DFT results

Crystal; System; Functional; Remark; Shortest lattice parameter of the pseudocubic cell [Å]; Middle pseudocubic lattice parameter [Å]; Longest pseudocubic lattice parameter [Å]
P21/c monoclinic phase of HfO2 with Gd dopants at 12.5% of cation sites and charge-neutralizing O vacancies at 3.12% of sites; in-plane lattice fixed to the polar phase's (001) plane at 0% biaxial strain, most stable orientation of this phase, one Hf28Gd4O62 special quasirandom structure; r²SCAN+rVV10; not checked against measurements; 5.065; 5.256; 5.299
HfO2 in the orthorhombic Pbcn structure; σ = 0; DFT-PBEsol; -; 4.905; 5.200; 5.715
(La, Ta) co-doped monoclinic ZrO2 (P21/c) with 6.25% La and 6.25% Ta on the cation sites; in-plane lattice fixed to the polar phase's (001) plane at -2% biaxial strain, most stable orientation of this phase, one Zr28La2Ta2O64 special quasirandom structure; DFT-r2SCAN; not checked against measurements; 5.005; 5.202; 5.463
Hf0.5Zr0.5O2 (Pca2₁) doped with Ti at 6.25% of the cation sublattice; in-plane lattice fixed to the polar phase's (111) plane at -1% biaxial strain, most stable orientation of this phase, one Hf15Zr15Ti2O64 special quasirandom structure; r²SCAN+rVV10; not checked against measurements; 5.000; 5.031; 5.217
antipolar orthorhombic (Pbca) HfO2 co-doped with 3.12 cat.% Y and 3.12 cat.% Nb; fully relaxed Hf30YNbO64 supercell, one special quasi-random structure; r²SCAN+rVV10; not checked against measurements; 4.997; 5.054; 5.223
yttrium-doped monoclinic ZrO2 (P21/c) with a dopant cation fraction of 12.5%, compensating oxygen vacancies at a site fraction of 3.12% and the dopants filling neighboring cation planes one by one along the polar phase's c direction; Zr28Y4O62 periodic cell, no epitaxial constraint, relaxed lattice; r²SCAN+rVV10; -; 5.180; 5.239; 5.337
antipolar Pbca phase of HfO2 with Cd substituted on 9.38% of the cation sites and 4.69% of the O sites vacant for charge compensation; fully relaxed Hf29Cd3O61 supercell, one special quasi-random structure; DFT-r2SCAN; not checked against measurements; 5.039; 5.111; 5.193
HfO2 in the orthorhombic Pbcn structure with 3.12% Mg on the cation sublattice and 1.56% charge-compensating vacancies on the O sublattice; in-plane lattice fixed to the polar phase's (001) plane at -2% biaxial strain, most stable orientation of this phase, one Hf31MgO63 special quasirandom structure; r²SCAN+rVV10; not checked against measurements; 4.915; 5.118; 5.717
tetragonal (P42/nmc) HfO2 with La on 12.5% of the cation sites and F on 6.25% of the anion sites; stress-free, one quasi-random Hf28La4O60F4 cell; r²SCAN+rVV10; "not checked against measurements; the tetragonal cell is distorted, and is tetragonal only on average"; 5.167; 5.176; 5.192
Gd-doped, O-deficient tetragonal HfO2 (P42/nmc) with Gd on 6.25% of cation sites and compensating vacancies on 1.56% of O sites; in-plane lattice fixed to the polar phase's (111) plane at 0% biaxial strain, most stable orientation of this phase, one Hf30Gd2O63 special quasirandom structure; DFT-r2SCAN; "not checked against measurements; the tetragonal cell is distorted, and is tetragonal only on average"; 5.093; 5.102; 5.219
Hf0.25Zr0.75O2:Ge (3.12 cat%) in the monoclinic P21/c phase; fully relaxed Zr24Hf7GeO64 supercell, one special quasi-random structure; r²SCAN+rVV10; not checked against measurements; 5.116; 5.190; 5.308
(Mg, Mo) co-doped monoclinic ZrO2 (P21/c) with 3.12% Mg and 3.12% Mo on the cation sites; fully relaxed Zr30MgMoO64 supercell, one special quasi-random structure; DFT-r2SCAN; not checked against measurements; 5.144; 5.209; 5.328
sub-stoichiometric tetragonal Hf0.5Zr0.5O2 (P42/nmc) with 1.56% uncompensated vacancies on O sites; in-plane lattice fixed to the polar phase's (111) plane at +2% biaxial strain, most stable orientation of this phase, one Hf16Zr16O63 special quasirandom structure; DFT-r2SCAN; "not checked against measurements; the tetragonal cell is distorted, and is tetragonal only on average"; 5.102; 5.109; 5.257
ZrO2 (Pca2₁) doped with Si at 6.25% of the cation sublattice; in-plane lattice fixed to the polar phase's (001) plane at +1% biaxial strain, most stable orientation of this phase, one Zr30Si2O64 special quasirandom structure; DFT (LDA); "not checked against measurements; the best-oriented polar phase is strongly distorted"; 4.969; 5.054; 5.289
(Ga, Ta) co-doped monoclinic ZrO2 (P21/c) with 12.5% Ga and 12.5% Ta on the cation sites; fully relaxed Zr24Ga4Ta4O64 supercell, one special quasi-random structure; DFT-r2SCAN; not checked against measurements; 5.102; 5.121; 5.340
P21/c monoclinic phase of HfO2 with Sr dopants at 3.12% of cation sites and charge-neutralizing O vacancies at 1.56% of sites; in-plane lattice fixed to the polar phase's (111) plane at 0% biaxial strain, most stable orientation of this phase, one Hf31SrO63 special quasirandom structure; DFT (LDA); "not checked against measurements; the monoclinic phase is strongly distorted"; 5.021; 5.120; 5.341